Computed values

Compound	System	Functional	Si-O distance (bond to the leaving group) [Å]	Magnitude of the imaginary frequency [cm-1]	Si-F distance (forming bond) [Å]	Angle between the forming bond and the bond to the leaving group [degrees]
TS2 for Si–O bond cleavage in SiF3-OSi(OH)3 (SiO2 cluster model) by aqueous HF2⁻	no further explicit waters, etchant at 1 mol/L, associative path; at this point: Si-F forms and H transfer	B3LYP-D4/C-PCM	1.829	824	2.093	69